DFT results

Cu2MgMn3O8 in P4332 by PBEsol+U -> static dielectric constant 14
Bi2Cu2O2TeS in P4mm, #99 by DFT-r2SCAN -> static dielectric constant 113
sodium metaphosphate in P-1, #2 by DFT-r2SCAN -> static dielectric constant 5
low kalsilite (KAlSiO4) by DFT-r2SCAN -> static dielectric constant 6
CaMgS2 in R-3m, #166 by DFT-r2SCAN -> static dielectric constant 13
Ho2Se3 in Fddd by r2SCAN and r2SCAN+rVV10 -> static dielectric constant 16
YAgCr2O8 in I-4, #82 by DFT-r2SCAN -> static dielectric constant 14
ZnAl2Te3Se in P1 by r2SCAN and r2SCAN+rVV10 -> static dielectric constant 9
CoRh2TiO6 in R3, #146 by r2SCAN+U and HSE06 -> static dielectric constant 16
CrF5 in Pbcm by r2SCAN+U+rVV10 and HSE06 -> static dielectric constant 5
Sr2H3I in P-3m1 by DFT-r2SCAN -> static dielectric constant 11
HfSeS in P3m1, #156 by r2SCAN and r2SCAN+rVV10 -> static dielectric constant 28 [measured: HfSeS (CdI2 type, P-3m1): static permittivity = 37 (in the basal plane, 298 K, infrared reflectance)]
BaSr4S5 in Immm, #71 by r2SCAN and r2SCAN+rVV10 -> static dielectric constant 11
tricalcium disilicate in P21/c, #14 by DFT-r2SCAN -> static dielectric constant 9
alpha-VO(TeO3) in P21/c by r2SCAN+U and HSE06 -> static dielectric constant 14
Ba3Cr2WO9 in P63/mmc by r2SCAN+U and PBEsol+U -> static dielectric constant 19